Calculated properties

Compound & Symmetry & Functional & Bulk modulus B_0 [GPa] \\
\hline
CdInPS & R3m & r²SCAN+rVV10 & 66 \\
LaCuSi & P6₃/mmc & GGA-PBEsol & 89 \\
Cd2MnTe3 & P3m1 & r²SCAN+rVV10 & 42 \\
Ba₂PtSb₂ & C2/m & GGA-PBEsol & 44 \\